DFT results

Calculations on La4RhZn intermetallic (#216) with r2SCAN meta-GGA yield an electrons outside the atoms per formula unit of 0.03. Calculations on Ca4Cr7Al51 intermetallic (#164) with r2SCAN meta-GGA yield a formation energy of -0.1 eV/atom. With r2SCAN+rVV10, we obtain for Si2Te3 (#162) a unscreened plasma energy of free electrons of 2.55 eV, a least unscreened plasma energy over polarisations of 1.88 eV, a lowest plasmon of 17.08 eV, a sunlight absorbed by an opaque piece of 61 %, a daylight through a 10 nm film of 31 % and a width of hyperbolic range of 0.00 eV. With r2SCAN meta-GGA, we obtain for Sc2Pd2Al intermetallic (#71) a mean Bader charge (Sc) of 1.58 e, a mean Bader charge (Pd) of -2.03 e and a mean Bader charge (Al) of 0.91 e. With r2SCAN meta-GGA, we obtain for Ba2CuTeO6 (I4/mmm) an electron density of states mass of 5.7 m_e, an effective density of conduction states at 300 K of 3.4e+20 per cm³, a distance to the next conduction band of its spin of 1.87 eV, a hole mass of 1.6 m_e, a hole density of states mass of 1.7 m_e and an effective density of valence states at 300 K of 5.5e+19 per cm³. With r2SCAN meta-GGA, we obtain for Zn3Ga4Al2 intermetallic (#156) an electrons per atom (filled shells, Zn 3d) of 10, a band centre from the Fermi level (filled shells, Zn 3d) of -7.86 eV, an electrons per atom (filled shells, Ga 4s) of 1.3, a band centre from the Fermi level (filled shells, Ga 4s) of -5.56 eV, an electrons per atom (filled shells, Ga 4p) of 2.1 and a band centre from the Fermi level (filled shells, Ga 4p) of -4.50 eV. Calculations on Ca2TaWO6 (calcium tantalum tungsten oxide) (#14) with r2SCAN+U yield a formation energy of -3.0 eV/atom. Calculations on Ti4MoTe4 (titanium molybdenum telluride) (#87) with HSE06 hybrid DFT yield a sizes of the largest moments within atomic spheres (Ti) of 0.92 μB. Calculations on Y3Cu2In4 intermetallic (#12) with r2SCAN meta-GGA yield a mean Bader basin volume (Y) of 17.3 Å³, a mean Bader basin volume (Cu) of 21.2 Å³ and a mean Bader basin volume (In) of 28.1 Å³. Calculations on Zr3Cu4Si4 (zirconium copper silicide) (#71) with r2SCAN meta-GGA yield an electrons per atom (filled shells, Zr 4d) of 3.3, a band centre from the Fermi level (filled shells, Zr 4d) of -2.81 eV, an electrons per atom (filled shells, Cu 3d) of 9.7, a band centre from the Fermi level (filled shells, Cu 3d) of -4.22 eV, an electrons per atom (filled shells, Si 3p) of 3.2 and a band centre from the Fermi level (filled shells, Si 3p) of -3.96 eV. Calculations on Y3RhPt2GaSn2 (#38) with r2SCAN meta-GGA yield a mean Bader basin volume (Y) of 14.8 Å³, a mean Bader basin volume (Rh) of 21.6 Å³, a mean Bader basin volume (Pt) of 27.8 Å³, a mean Bader basin volume (Ga) of 18.2 Å³ and a mean Bader basin volume (Sn) of 23.2 Å³. Calculations on CaLa2N (calcium lanthanum nitride) (#164) with r2SCAN+rVV10 yield a net magnetic moment of 0.2 μB/atom.